compound; system; theory; remark; surface energy σ [J/m2]
(1 0 0) spinel cadmium aluminum oxide surface; different surface termination; DFT (r2SCAN); may be polar; 1.84